Computed values

Q: What does r²SCAN with semicore states give for an O atom (bonded to 2 Ga and 1 Zn at 1.85 to 1.94 Å) in non-crystalline InGaZnO4 formed by cooling at 3 kelvin per picosecond (pristine structure from quench run 1) (remark: such values missed their lab check; a learned potential made the glass)?
A: The NQCC C_Q for ¹⁷O is 5.44 MHz.